First-principles data

monoclinic IGZO in P2/m, monoclinic, Ta incorporated on the Ga sublattice, Ga and Zn ordered in rows, charge +2, atom: Ga with 4 O at 1.85 to 1.91 Å, 3.3 Å from the defect by HSE06 ΔSCF on r²SCAN geometries (remark: such values missed their lab check, which had only other elements) → Ga 2p binding energy shift with respect to the pristine bulk 0.97 eV